Relaxed structures from a DFT study of C on B's site at the perfect screw dislocation in BN (F-43m)

They can include metastable forms and reference structures, such as a clean host or a free molecule. Learned potentials proposed many of the starting structures, and made any amorphous part.

The defect in the perfect supercell (B287CN288, charge +1), relaxed in r2SCAN:
576
Lattice="13.2641 -12.5055 0 13.2641 12.5055 0 0 0 10.2107" pbc="T T T"
N 13.268 -10.943 0
B 14.742 -10.421 0
N 10.319 -8.862 0
N 14.743 -8.857 0
B 11.793 -8.338 0
B 16.216 -8.337 0.001
N 7.371 -6.777 0
N 11.794 -6.776 0
N 16.219 -6.771 0
B 8.845 -6.255 0
B 13.267 -6.253 0
B 17.69 -6.252 0.002
N 8.845 -4.692 0
N 13.268 -4.69 0
B 5.897 -4.171 0
B 10.318 -4.171 0
B 14.74 -4.167 0
B 19.16 -4.155 0.02
N 5.897 -2.608 0
N 10.318 -2.607 0
N 14.74 -2.605 0
N 19.16 -2.605 0.003
N 23.583 -2.605 -0.001
B 2.952 -2.085 0.001
B 7.371 -2.088 0
B 11.79 -2.085 0
B 16.209 -2.081 0.001
B 20.621 -2.088 0.02
N 2.951 -0.522 0
N 7.37 -0.523 0
N 11.79 -0.521 0
N 16.211 -0.52 0
N 25.057 -0.522 0
B 0.006 0.002 0
B 4.425 -0.003 0
B 8.844 -0.004 0.001
B 13.263 0 0
B 17.682 0.002 0.001
B 22.109 -0.003 0.002
N 4.424 1.562 0
N 8.843 1.561 0.001
N 13.263 1.564 0
N 17.685 1.562 0
N 22.108 1.556 -0.001
B 5.897 2.079 0.001
B 10.316 2.08 0.001
B 14.736 2.085 0
B 19.159 2.083 0
B 23.583 2.082 0.001
N 5.898 3.647 0
N 10.315 3.648 0
N 14.736 3.648 0
N 19.16 3.644 0
B 7.369 4.157 0.001
B 11.791 4.167 0
B 16.211 4.168 0
B 20.634 4.166 0
N 7.37 5.73 -0.001
N 11.788 5.734 -0.001
N 16.211 5.731 0
B 13.266 6.253 0
B 17.687 6.251 0
N 13.264 7.817 0
N 17.686 7.814 0
B 14.742 8.338 0.001
N 14.74 9.9 0
B 11.802 10.427 0.001
B 12.531 -10.421 1.277
N 12.531 -8.859 1.276
N 16.952 -8.858 1.277
B 9.582 -8.339 1.276
B 14.005 -8.337 1.276
N 9.582 -6.777 1.276
N 14.006 -6.774 1.276
N 18.426 -6.772 1.277
B 6.634 -6.255 1.277
B 11.056 -6.254 1.276
B 15.478 -6.252 1.276
N 6.634 -4.692 1.277
N 11.056 -4.691 1.276
N 15.481 -4.689 1.275
N 19.895 -4.686 1.278
B 8.108 -4.171 1.277
B 12.529 -4.169 1.276
B 16.949 -4.165 1.279
B 21.351 -4.154 1.286
N 3.686 -2.607 1.277
N 8.107 -2.608 1.277
N 12.529 -2.606 1.276
N 16.949 -2.604 1.277
N 21.367 -2.605 1.278
B 5.161 -2.087 1.277
B 9.581 -2.087 1.277
B 14 -2.083 1.277
B 18.415 -2.078 1.283
B 22.847 -2.079 1.281
N 0.74 -0.521 1.277
N 5.16 -0.523 1.277
N 9.58 -0.523 1.277
N 14 -0.52 1.277
N 18.422 -0.521 1.277
N 22.845 -0.523 1.277
B 2.215 0 1.277
B 6.634 -0.004 1.277
B 11.053 -0.002 1.277
B 15.472 0.002 1.277
B 19.894 -0.001 1.279
B 24.322 0.002 1.278
N 2.214 1.563 1.276
N 6.633 1.562 1.277
N 11.052 1.564 1.277
N 15.473 1.564 1.277
N 19.897 1.558 1.275
N 24.32 1.561 1.276
B 3.687 2.082 1.277
B 8.106 2.079 1.277
B 12.526 2.084 1.277
B 16.947 2.085 1.277
B 21.371 2.082 1.276
N 8.105 3.647 1.276
N 12.525 3.649 1.276
N 16.948 3.647 1.277
N 21.372 3.643 1.276
B 5.159 4.165 1.278
B 9.577 4.166 1.274
B 14 4.169 1.277
B 18.423 4.167 1.276
N 9.572 5.744 1.268
N 13.999 5.733 1.276
N 18.423 5.729 1.277
B 6.629 6.249 1.281
B 11.052 6.254 1.273
B 15.476 6.253 1.277
N 11.04 7.819 1.268
N 15.474 7.816 1.277
B 12.529 8.341 1.274
B 16.951 8.336 1.277
N 12.528 9.901 1.276
B 14.007 10.423 1.277
N 8.838 7.82 2.543
N 13.267 -10.943 2.553
B 14.741 -10.422 2.553
N 10.319 -8.86 2.553
N 14.741 -8.858 2.553
B 11.793 -8.338 2.553
B 16.214 -8.338 2.553
N 7.371 -6.777 2.553
N 11.794 -6.775 2.553
N 16.215 -6.773 2.553
B 8.845 -6.255 2.553
B 13.267 -6.253 2.553
B 17.684 -6.253 2.554
N 8.845 -4.692 2.553
N 13.268 -4.69 2.552
N 17.687 -4.688 2.553
B 5.897 -4.171 2.553
B 10.318 -4.171 2.553
B 14.739 -4.168 2.553
B 19.152 -4.164 2.559
N 5.897 -2.608 2.553
N 10.318 -2.607 2.553
N 14.739 -2.605 2.553
N 19.157 -2.603 2.555
N 23.579 -2.604 2.552
B 2.951 -2.085 2.553
B 7.371 -2.087 2.553
B 11.79 -2.085 2.553
B 16.208 -2.082 2.554
B 20.627 -2.078 2.559
N 2.95 -0.522 2.553
N 7.37 -0.523 2.553
N 11.79 -0.521 2.553
N 16.211 -0.52 2.553
N 20.633 -0.522 2.553
N 25.056 -0.521 2.553
B 0.004 0.001 2.553
B 4.424 -0.002 2.553
B 8.843 -0.003 2.553
B 13.262 0.001 2.553
B 17.682 0.003 2.554
B 22.108 0.002 2.554
N 4.424 1.562 2.553
N 8.843 1.563 2.553
N 13.262 1.565 2.553
N 17.685 1.563 2.553
N 22.108 1.561 2.553
B 5.896 2.081 2.553
B 10.315 2.083 2.553
B 14.736 2.085 2.553
B 19.159 2.084 2.553
B 23.583 2.085 2.553
N 5.896 3.647 2.553
N 14.736 3.649 2.553
N 19.16 3.644 2.553
N 10.313 3.653 2.551
B 7.368 4.165 2.554
B 11.788 4.17 2.552
B 16.211 4.169 2.553
B 20.634 4.167 2.553
N 7.368 5.734 2.552
N 11.784 5.736 2.551
N 16.21 5.731 2.553
B 8.838 6.254 2.552
B 13.263 6.254 2.552
B 17.686 6.251 2.553
N 13.259 7.818 2.551
N 17.686 7.814 2.553
B 10.314 8.342 2.552
B 14.739 8.338 2.553
N 14.739 9.9 2.553
B 11.794 10.425 2.554
B 12.531 -10.421 3.829
N 12.53 -8.859 3.829
N 16.951 -8.858 3.829
B 9.582 -8.338 3.829
B 14.004 -8.337 3.829
N 9.582 -6.776 3.829
N 14.005 -6.774 3.829
N 18.423 -6.773 3.829
B 6.634 -6.255 3.829
B 11.056 -6.254 3.829
B 15.476 -6.253 3.829
N 6.634 -4.692 3.829
N 11.056 -4.691 3.829
N 15.477 -4.689 3.829
N 19.895 -4.687 3.829
B 8.108 -4.171 3.829
B 12.529 -4.169 3.829
B 16.945 -4.166 3.829
B 21.363 -4.163 3.829
N 3.686 -2.607 3.829
N 8.108 -2.608 3.829
N 12.528 -2.606 3.829
N 16.947 -2.604 3.829
N 21.368 -2.604 3.829
B 5.161 -2.087 3.829
B 9.581 -2.087 3.829
B 13.999 -2.083 3.829
B 18.416 -2.079 3.829
B 22.844 -2.079 3.829
N 0.739 -0.521 3.829
N 5.16 -0.523 3.829
N 9.58 -0.522 3.829
N 14 -0.52 3.829
N 18.421 -0.52 3.829
N 22.844 -0.521 3.829
B 2.214 -0.001 3.829
B 6.634 -0.003 3.829
B 11.053 -0.001 3.829
B 15.472 0.002 3.829
B 19.893 0.004 3.829
B 24.321 0.002 3.829
N 2.214 1.563 3.829
N 6.633 1.562 3.829
N 11.052 1.566 3.829
N 15.473 1.564 3.829
N 19.896 1.562 3.829
N 24.32 1.562 3.829
B 3.687 2.082 3.829
B 8.106 2.081 3.829
B 12.525 2.085 3.829
B 16.947 2.086 3.829
B 21.371 2.085 3.829
N 8.105 3.649 3.829
N 16.948 3.647 3.829
N 21.372 3.645 3.829
N 12.523 3.651 3.829
B 5.158 4.166 3.829
B 9.577 4.169 3.829
B 13.999 4.17 3.829
B 18.423 4.167 3.829
N 9.575 5.738 3.829
N 13.997 5.734 3.829
N 18.423 5.729 3.829
B 6.629 6.252 3.829
B 11.05 6.255 3.829
B 15.474 6.253 3.829
N 11.047 7.819 3.829
N 15.472 7.816 3.829
B 12.526 8.34 3.829
B 16.95 8.336 3.829
N 12.527 9.901 3.829
B 14.004 10.422 3.829
N 13.267 -10.943 5.106
B 14.741 -10.422 5.105
N 10.319 -8.86 5.106
N 14.742 -8.858 5.106
B 11.793 -8.338 5.106
B 16.214 -8.338 5.105
N 7.371 -6.777 5.106
N 11.794 -6.775 5.106
N 16.215 -6.773 5.106
B 8.845 -6.255 5.106
B 13.267 -6.253 5.106
B 17.684 -6.253 5.104
N 8.845 -4.692 5.106
N 13.268 -4.69 5.106
N 17.687 -4.688 5.105
B 5.897 -4.171 5.105
B 10.318 -4.171 5.106
B 14.739 -4.168 5.106
B 19.152 -4.164 5.099
N 5.897 -2.608 5.105
N 10.318 -2.607 5.106
N 14.739 -2.605 5.106
N 19.157 -2.603 5.104
N 23.579 -2.604 5.107
B 2.951 -2.085 5.105
B 7.371 -2.087 5.105
B 11.79 -2.085 5.106
B 16.208 -2.082 5.105
B 20.627 -2.078 5.099
N 2.95 -0.522 5.106
N 7.37 -0.523 5.106
N 11.79 -0.521 5.105
N 16.211 -0.52 5.106
N 20.633 -0.522 5.106
N 25.056 -0.521 5.106
B 0.004 0.001 5.105
B 4.424 -0.002 5.105
B 8.843 -0.003 5.105
B 13.262 0.001 5.105
B 17.682 0.003 5.105
B 22.108 0.002 5.104
N 4.424 1.562 5.106
N 8.843 1.563 5.106
N 13.262 1.565 5.105
N 17.685 1.563 5.106
N 22.108 1.561 5.106
B 5.896 2.081 5.105
B 10.315 2.083 5.106
B 14.736 2.085 5.105
B 19.159 2.084 5.106
B 23.583 2.085 5.105
N 5.896 3.647 5.106
N 14.736 3.649 5.105
N 19.16 3.644 5.106
N 10.313 3.653 5.107
B 7.367 4.165 5.105
B 11.788 4.17 5.106
B 16.211 4.169 5.106
B 20.634 4.167 5.106
N 7.368 5.734 5.107
N 11.784 5.736 5.108
N 16.21 5.731 5.105
B 8.838 6.254 5.107
B 13.263 6.254 5.106
B 17.686 6.251 5.105
N 8.838 7.82 5.116
N 13.259 7.818 5.107
N 17.686 7.814 5.105
B 10.314 8.342 5.107
B 14.739 8.338 5.106
N 14.739 9.9 5.106
B 11.794 10.425 5.105
B 12.531 -10.421 6.382
N 12.531 -8.859 6.382
N 16.952 -8.858 6.382
B 9.582 -8.339 6.382
B 14.005 -8.337 6.382
N 9.582 -6.777 6.382
N 14.006 -6.774 6.383
N 18.426 -6.772 6.382
B 6.634 -6.255 6.382
B 11.056 -6.254 6.382
B 15.478 -6.252 6.382
N 6.634 -4.692 6.382
N 11.056 -4.691 6.382
N 15.481 -4.689 6.384
N 19.895 -4.686 6.381
B 8.108 -4.171 6.382
B 12.529 -4.169 6.382
B 16.949 -4.165 6.38
B 21.351 -4.154 6.373
N 3.686 -2.607 6.382
N 8.107 -2.608 6.382
N 12.529 -2.606 6.382
N 16.949 -2.604 6.382
N 21.367 -2.605 6.381
B 5.161 -2.087 6.382
B 9.581 -2.087 6.382
B 14 -2.083 6.382
B 18.415 -2.078 6.376
B 22.847 -2.079 6.378
N 0.74 -0.521 6.382
N 5.16 -0.523 6.382
N 9.58 -0.523 6.382
N 14 -0.52 6.382
N 18.422 -0.521 6.382
N 22.845 -0.523 6.382
B 2.215 0 6.382
B 6.634 -0.004 6.382
B 11.053 -0.002 6.382
B 15.472 0.002 6.382
B 19.894 -0.001 6.38
B 24.322 0.002 6.381
N 2.214 1.563 6.382
N 6.633 1.562 6.382
N 11.052 1.564 6.382
N 15.473 1.564 6.382
N 19.897 1.558 6.384
N 24.32 1.561 6.382
B 3.687 2.082 6.382
B 8.106 2.079 6.382
B 12.526 2.084 6.382
B 16.947 2.085 6.382
B 21.371 2.082 6.382
N 8.105 3.647 6.383
N 12.525 3.649 6.382
N 16.948 3.647 6.382
N 21.372 3.643 6.383
B 5.159 4.165 6.381
B 9.577 4.166 6.384
B 14 4.169 6.382
B 18.423 4.167 6.382
N 9.572 5.744 6.39
N 13.999 5.733 6.382
N 18.423 5.729 6.382
B 6.629 6.249 6.378
B 11.052 6.254 6.385
B 15.476 6.253 6.382
N 11.04 7.819 6.39
N 15.474 7.816 6.382
B 12.529 8.341 6.384
B 16.951 8.336 6.382
N 12.528 9.901 6.383
B 14.007 10.423 6.382
B 19.16 -4.155 7.639
B 20.621 -2.088 7.639
N 13.268 -10.943 7.658
B 14.742 -10.421 7.658
N 10.319 -8.862 7.659
N 14.743 -8.857 7.659
B 11.793 -8.338 7.658
B 16.216 -8.337 7.658
N 7.371 -6.777 7.658
N 11.794 -6.776 7.659
N 16.219 -6.771 7.659
B 8.845 -6.255 7.658
B 13.267 -6.253 7.659
B 17.69 -6.252 7.657
N 8.845 -4.692 7.658
N 13.268 -4.69 7.659
N 17.701 -4.687 7.663
B 5.897 -4.171 7.658
B 10.318 -4.171 7.658
B 14.74 -4.167 7.659
N 5.897 -2.608 7.658
N 10.318 -2.607 7.658
N 14.74 -2.605 7.659
N 19.16 -2.605 7.656
N 23.583 -2.605 7.66
B 2.952 -2.085 7.658
B 7.371 -2.088 7.658
B 11.79 -2.085 7.658
B 16.209 -2.081 7.658
N 2.951 -0.522 7.658
N 7.37 -0.523 7.658
N 11.79 -0.521 7.658
N 16.211 -0.52 7.658
N 20.636 -0.536 7.663
N 25.057 -0.522 7.659
B 0.006 0.002 7.658
B 4.425 -0.003 7.658
B 8.844 -0.004 7.658
B 13.263 0 7.658
B 17.682 0.002 7.658
B 22.109 -0.003 7.657
N 4.424 1.562 7.658
N 8.843 1.561 7.658
N 13.263 1.564 7.658
N 17.685 1.562 7.659
N 22.108 1.556 7.659
B 5.897 2.079 7.658
B 10.316 2.08 7.658
B 14.736 2.085 7.658
B 19.159 2.083 7.659
B 23.583 2.082 7.658
N 5.898 3.647 7.658
N 10.315 3.648 7.659
N 14.736 3.648 7.658
N 19.16 3.644 7.659
B 7.369 4.157 7.657
B 11.791 4.167 7.658
B 16.211 4.168 7.658
B 20.634 4.166 7.659
N 7.37 5.73 7.66
N 11.788 5.734 7.659
N 16.211 5.731 7.658
B 8.836 6.233 7.669
B 13.266 6.253 7.658
B 17.687 6.251 7.658
N 8.815 7.836 7.704
N 13.264 7.817 7.659
N 17.686 7.814 7.658
B 14.742 8.338 7.658
B 10.334 8.351 7.669
N 14.74 9.9 7.658
B 11.802 10.427 7.657
B 12.531 -10.422 8.935
N 12.531 -8.86 8.935
N 16.955 -8.855 8.935
B 9.582 -8.339 8.935
B 14.005 -8.337 8.935
N 9.582 -6.777 8.935
N 14.006 -6.774 8.935
N 18.435 -6.763 8.935
B 6.634 -6.255 8.935
B 11.056 -6.255 8.935
B 15.479 -6.252 8.935
N 6.634 -4.692 8.935
N 11.056 -4.691 8.935
N 15.482 -4.688 8.935
N 19.95 -4.669 8.935
B 8.108 -4.172 8.935
B 12.529 -4.169 8.935
B 16.951 -4.165 8.935
C 21.369 -4.167 8.935
N 21.37 -2.662 8.935
N 3.687 -2.606 8.935
N 8.107 -2.608 8.935
N 12.529 -2.606 8.935
N 16.951 -2.604 8.935
B 5.161 -2.087 8.935
B 9.581 -2.087 8.935
B 14 -2.083 8.935
B 18.416 -2.079 8.935
B 22.868 -2.088 8.935
N 0.741 -0.52 8.935
N 5.16 -0.523 8.935
N 9.58 -0.523 8.935
N 14.001 -0.521 8.935
N 18.422 -0.523 8.935
N 22.839 -0.536 8.935
B 2.216 0 8.935
B 6.634 -0.005 8.935
B 11.053 -0.002 8.935
B 15.472 0.002 8.935
B 19.894 -0.003 8.935
B 24.323 -0.002 8.935
N 2.215 1.564 8.935
N 6.633 1.561 8.935
N 11.053 1.563 8.935
N 15.474 1.563 8.935
N 19.897 1.556 8.935
N 24.318 1.558 8.935
B 3.689 2.083 8.935
B 8.106 2.077 8.935
B 12.526 2.083 8.935
B 16.947 2.085 8.935
B 21.371 2.081 8.935
N 8.106 3.644 8.935
N 12.525 3.648 8.935
N 16.948 3.646 8.935
N 21.372 3.642 8.935
B 5.163 4.165 8.935
B 9.58 4.157 8.935
B 14.001 4.168 8.935
B 18.423 4.167 8.935
N 9.577 5.731 8.935
N 14 5.733 8.935
N 18.423 5.729 8.935
B 6.645 6.233 8.935
B 11.059 6.249 8.935
B 15.476 6.253 8.935
N 11.054 7.82 8.935
N 15.475 7.816 8.935
B 12.539 8.341 8.935
B 16.952 8.336 8.935
N 12.531 9.902 8.935
B 14.009 10.423 8.935
N 17.701 -4.687 10.206
N 20.636 -0.536 10.206
B 8.836 6.233 10.2
N 8.815 7.836 10.165
B 10.334 8.351 10.2
